Within DFT-r2SCAN, Zn4BeS4Se (space group R3m) is found to have a lowest optical phonon at the zone centre (negative if imaginary) of 46.54 cm⁻¹, a mean electronic relative permittivity of 5.484, a long-wavelength refractive index (mean over directions) of 2.342 and a birefringence (extraordinary less ordinary index) of 0.024.
GaCd2CuSe4 (space group I-4) (-3.6% biaxial strain parallel to (110)) was studied in DFT-HSE06 (remark: without LO-TO splitting), where its top optical phonon equals 257 cm-1.
fluorite-type Sn2Pt (+1.2% biaxial strain parallel to (110)) was studied in optB88-vdW, where its lowest optical phonon at the zone centre (negative if imaginary) equals 103.8 cm⁻¹.
Within MACE-MPA-0 (machine-learned potential), Ag2PtHf (space group I4/mmm) is found to have a bulk modulus of 154 GPa.